- CrGeSbO6 (P42nm), (110) surface, ending in 3 O over Cr2Ge2Sb2O6: r2SCAN+U surface energy 1.40 J/m2
- Sc6FeSb2 (P-62m), (10-10) facet, Sc-terminated, with Sb beneath: r²SCAN surface energy 1.06 J/m2
- Ba3In2O6 (I4/mmm), (101) facet, InO-terminated, with O beneath: r²SCAN surface energy 0.77 J/m2
- VF5 (Pnma), (001) surface, ending in F over F and 2 F: r2SCAN+rVV10 surface energy 0.10 J/m2